Calculated properties

Within a mean-field microkinetic model on optB88-vdW//rev-vdW-DF2 (worse than guessing on published processes), thermal ALD of TiN on N/Ti-terminated TiN(100) from Ti(N(CH3)2)2Cl2, then NH3 (doses: 10 Pa for 2 s then 100 Pa for 10 s, with 5 s purges) (remark: this model missed its lab check; the model lacks some of a nitride's states, so a lack of growth may be false; growth from the precursor alone may be false; the model has no sink for the precursor's carbon, so any that stays limits growth; no growth of TiN; that may be false, as this functional puts deposition too far uphill) is found to have a net per-cycle N growth at 100 °C of 0.00 atoms/nm², a net per-cycle Ti growth at 100 °C of 0.00 atoms/nm², a net per-cycle N growth at 200 °C of 0.00 atoms/nm², a net per-cycle Ti growth at 200 °C of 0.00 atoms/nm², a net per-cycle N growth at 300 °C of 0.00 atoms/nm² and a net per-cycle Ti growth at 300 °C of 0.00 atoms/nm².